DFT results

compound; symmetry; case; functional; mean sizes of spin moments in atomic spheres (Fe) [μB]
BiFexAl1−xO3 (x = 0.25); R3c, no. 161; randomly substituted solid solution; r2SCAN+U; 3.92